DFT results

compound & system & theory & remark & result \\
\hline
Ru(0001), with a quarter layer of O in hcp hollows (2×2) & surface Ru atom (bonded to O and 9 Ru, and to C and F of the adsorbate; 1.0 Å below the adsorbate-free surface's top heavy atom) beside reacted CF2 (split into CF (on Ru) and F (on Ru)), coverage 0.99 per nm² & r²SCAN ΔSCF on r²SCAN+rVV10 geometries & its lab check passed, but had no case like this; other products may be lower & Ru 3d5/2 BE (vs. E_F, one-point calibration to experiment) 280.32 eV; XPS chemical shift of Ru 3d5/2 from the substrate component 0.32 eV; initial-state contribution to the Ru 3d5/2 core-level shift relative to the substrate peak 0.38 eV; screening component of the substrate-referenced ruthenium 3d5/2 binding-energy shift -0.06 eV \\
clean RuAl(110) & surface Ru atom (bonded to 6 Al and 4 Ru, and to N of the adsorbate; 0.2 Å above the adsorbate-free surface's top heavy atom) beside intact adsorbed SiMe3(NMe2), 1.00 nm⁻² coverage & RPBE ΔSCF on r²SCAN+rVV10 geometries & its lab check passed, but had no case like this; its calibration, in a metal, may not carry over & Ru 3d5/2 BE (vs. E_F, one-point calibration to experiment) 278.83 eV \\
clean (111) surface of copper & Ru atom (in O3Ru; bonded to 3 O, and to 2 Cu of the surface) of the adsorbed product of the step RuO4 → RuO3* + O*, 1.14 nm⁻² coverage & RPBE ΔSCF on r²SCAN+rVV10 geometries & its lab check passed, but had no case like this; its calibration, in a metal, may not carry over; the product may have lower forms; less sure for a transition metal in a compound & Ru 3d5/2 BE (vs. E_F, one-point calibration to experiment) 281.10 eV \\
gaseous (2,4-dimethylpentadienyl)(ethylcyclopentadienyl)ruthenium (Ru(EtCp)(dmpd)) & Ru atom (bonded to 10 C), isolated gas-phase molecule & RPBE ΔSCF on r²SCAN+rVV10 geometries & its lab check passed, but lacked some of these elements; its calibration, in a metal, may not carry over; less sure for a transition metal in a compound & Ru 3d5/2 core ionization energy (vacuum-level reference, calibrated using one measured peak) 285.50 eV \\